r2SCAN meta-GGA predicts that Mo<sub>Ti</sub> (next to 3 Ni and 11 Ti) in Ni<sub>2</sub>Ti<sub>13</sub> (space group P-1) (7.69% Mo) has a length of lattice vector a of 5.369 Å, a length of lattice vector b of 7.045 Å, a lattice parameter c of 7.094 Å, a ⟨d<sub>NN</sub>⟩ (dopant site, 14-fold coordination) of 2.939 Å and a lattice volume change on a per-atom basis of -0.814 %. HSE06 hybrid DFT predicts that C<sub>N</sub> (site 1 of 8) in ordered In<sub>0.25</sub>Ga<sub>0.375</sub>Al<sub>0.375</sub>N (space group R3m) (3.12% C) has a calculated widest band gap in the vicinity of the Fermi level of 1.116 eV, a calculated occupied-unoccupied gap of 0.000 eV and a largest local magnetic moment (spin contribution) of 0.300 μB. DFT-LDA gives the (11-20) surface of ScCrAs2 (space group R-3m) (3.8 Å film) a N(E) within ~0.2 eV of E<sub>F</sub> of 0.755 states/eV per atom, a near-E<sub>F</sub> spin polarization of 70.30 % and a largest local magnetic moment (spin contribution) of 2.774 μB. DFT (PBEsol) predicts that Al<sub>Si</sub> (next to 1 Ir, 4 Ni and 4 Pd) in Ni<sub>2</sub>PdIrSi<sub>2</sub> (space group P4mm) (1 in 8) has a N(E) within ~0.4 eV of E<sub>F</sub> of 0.459 states/eV per atom.